Calculated properties

formula; system; method; remark; result
Cl-terminated Si(001)-(2×1) except at the reaction site; reaction Si2H6(g) → SiH3* + SiH3* (dissociative adsorption) at the two atoms of one dimer (bare Si and bare Si), in-plane supercell area 2.36 nm²; HSE06-D3(BJ)//r2SCAN+rVV10; r2SCAN+rVV10 missed its lab check on barriers; "activation barrier (from the adsorbed state) 0.40 eV; transition-state energy (relative to the separated reactants) -0.44 eV; reverse barrier 2.44 eV; overall barrier (largest rise from any state to a later one) 0.40 eV"
O-Ru(PhEt)(Et-chd·H)* on a-SiO2 (4.1 OH per nm²), formed by reaction of Ru(PhEt)(Et-chd) with O-H*; reaction Ru(PhEt)(Et-chd·H)* + H2 → RuH(PhEt)* + Et-chd·H2, in-plane cell area 1.45 nm²; HSE06-D3(BJ)//r2SCAN+rVV10; "not checked against measurements; a higher saddle may lie on the way; a lower path may exist; one patch of a glass that a learned potential made; the precursor's own reaction is doubtful; the slab has a lower form"; "activation barrier (from the adsorbed state) 0.56 eV; transition-state energy (relative to the separated reactants) 0.47 eV"